In3BAs2Sb2 (space group Pmm2) / PET-MAD-S 1.6 (machine-learned potential) / lowest optical phonon at the zone centre (negative if imaginary) 33.92 cm⁻¹
La4Al3InO12 (space group P-1, triclinic) / MACE-MPA-0 (machine-learned potential) / lowest optical phonon at the zone centre (negative if imaginary) 60.64 cm⁻¹
K2PdNiH6 (space group P-3m1, trigonal) / MACE-MPA-0 (machine-learned potential) / lowest optical phonon at the zone centre (negative if imaginary) 50.96 cm⁻¹
Ca2YRuO6 (space group C2/m) / SevenNet-0 (machine-learned potential) (remark: not the ground state) / lowest optical phonon at the zone centre (negative if imaginary) 68.93 cm⁻¹
CrMn3 (space group Pm-3m, cubic) / MEAM (force field) / lowest optical phonon at the zone centre (negative if imaginary) 82.93 cm⁻¹
Mg3SeTe2 (space group I-4m2) / PBEsol / lowest optical phonon at the zone centre (negative if imaginary) 45.64 cm⁻¹ / mean electronic relative permittivity 5.385 / long-wavelength refractive index (mean over directions) 2.321 / birefringence (extraordinary less ordinary index) 0.008
NbFeIr2 (space group P4/mmm, tetragonal) / r²SCAN (remark: doubtful) / lowest optical phonon at the zone centre (negative if imaginary) 90.63 cm⁻¹
Ac2OH4 (space group R-3m, rhombohedral) / SevenNet-0 (machine-learned potential) / lowest optical phonon at the zone centre (negative if imaginary) 52.01 cm⁻¹
C46H54Si2 (space group P-1, triclinic) / PET-MAD-S 1.6+D3(BJ) (machine-learned potential) / lowest optical phonon at the zone centre (negative if imaginary) 31.09 cm⁻¹
SrSc2S4 (space group I422, tetragonal) / PET-MAD-S 1.6 (machine-learned potential) / lowest optical phonon at the zone centre (negative if imaginary) 48.45 cm⁻¹
AgHg2GaS4 (space group I-42m, tetragonal) / r²SCAN / lowest optical phonon at the zone centre (negative if imaginary) 23.47 cm⁻¹
Nb5Mo (space group P-3m1, trigonal) / PBEsol / lowest optical phonon at the zone centre (negative if imaginary) 144.5 cm⁻¹
V3MnAl2C2 (space group P3m1, trigonal) / PET-OMat-S (machine-learned potential) / lowest optical phonon at the zone centre (negative if imaginary) 97.27 cm⁻¹
Ga2Si2O7 (space group C2/m, monoclinic) / PBEsol / lowest optical phonon at the zone centre (negative if imaginary) 44.41 cm⁻¹ / mean electronic relative permittivity 3.463 / long-wavelength refractive index (mean over directions) 1.861
CoAgSb6 (space group R-3, rhombohedral) / PBEsol / lowest optical phonon at the zone centre (negative if imaginary) 40.98 cm⁻¹
C6F8O4 (space group P-1), at 1.5 GPa / HSE06+D3(BJ) / lowest optical phonon at the zone centre (negative if imaginary) 55.05 cm⁻¹